Nb₂W₃S₂Se₈ (#156) / r²SCAN+rVV10 / E_form: -0.63 eV per atom
Cd2LuPt (Cmcm) / PBEsol / E_form: -0.60 eV per atom
MgIr₂CoC (#123) / HSE06 / E_form: -0.21 eV per atom
ScInPbCl6 (P312) / PBEsol / E_form: -1.53 eV per atom
SrScAg₂Ga₂ (#164) / r²SCAN+rVV10 / E_form: -0.47 eV per atom
Hg₃RbNa₂BiAs (#156) / PBEsol / E_form: -0.18 eV per atom
Ag₃GeS₄ (#31) / MS2 (remark: doubtful: it includes the strain energy of another functional's geometry) / E_form: -0.10 eV per atom
Eu₂CdAsSb (#36) / PET-OMat-S (machine-learned potential) / E_form: -0.91 eV per atom
Cr₃N₂ (#167) / SevenNet-0 (machine-learned potential) / E_form: -0.51 eV per atom
W₂N₃I₃ (#6) / MACE-MPA-0 (machine-learned potential) (remark: doubtful: it includes the strain energy of another functional's geometry) / E_form: -0.12 eV per atom
Ni7PtAl4 (Pm) / r2SCAN / E_form: -0.55 eV per atom
ZnRhF₆ (#143) / PBEsol / E_form: -1.76 eV per atom
Cd4SnTe5 (I4/mmm) / r2SCAN / E_form: -0.38 eV per atom
BaCa₃Ni₆Cu₂ (#160) / r²SCAN+rVV10 / E_form: -0.02 eV per atom
CoAg4Cu5 (P3m1) / SOGGA / E_form: 0.17 eV per atom
Hf₃Sn (#223) / rSCAN / E_form: -0.24 eV per atom
C₄Br₆ (#12) / MACE-MPA-0+D3(BJ) (machine-learned potential) (remark: doubtful: it relaxed to a cell whose proportions differ from the given one's by over 8%) / E_form: 0.19 eV per atom
Au₂Al (#194) / BEEF-vdW / E_form: -0.20 eV per atom [measured: Au2Al (γ): formation enthalpy = -104.7 kJ/mol]
Co6NbSi4 (P-6m2) / PET-OMat-S (machine-learned potential) / E_form: -0.53 eV per atom
TaAg₈ (#139) / TM (remark: doubtful: it includes the strain energy of another functional's geometry) / E_form: 0.21 eV per atom
Ca₄As₂HBr (#166) / PBEsol+D3 / E_form: -1.38 eV per atom
In5SnSb2AsTe (P1) / r2SCAN / E_form: -0.26 eV per atom
ZrWV₂C₄ (#12) / PET-OMat-S (machine-learned potential) / E_form: -0.39 eV per atom
In₄Al₂Sb₃As₃ (#156) / mBEEF / E_form: -0.28 eV per atom
6R-TaS2 (R3m) / HSE06+D3(BJ) (remark: doubtful: it includes the strain energy of another functional's geometry) / E_form: -1.24 eV per atom [measured: TaS2 (phase not stated): formation enthalpy = -84.6 kcal/mol (298 K)]
MgPt₆Ga (#123) / AM05 (remark: doubtful: it includes the strain energy of another functional's geometry) / E_form: -0.51 eV per atom
NaBa2O6Cl (Fm-3m) / rSCAN / E_form: -1.45 eV per atom
MoReGaC (#164) / r2SCAN / E_form: 0.12 eV per atom
NbRuCoTi (#216) / PBEsol (remark: not the ground state) / E_form: -0.33 eV per atom
Co₃NiAl₂ (#8) / PBEsol / E_form: -0.24 eV per atom
HfN (hafnium mononitride) (#194), initial structure: NiAs type / RPA@r²SCAN / E_form: -1.39 eV per atom [measured: HfN (B1, Fm-3m): formation enthalpy = -88.2 kcal/mol (298 K)]
LaPtSbO₆ (#149) / LDA (remark: doubtful: it includes the strain energy of another functional's geometry) / E_form: -2.11 eV per atom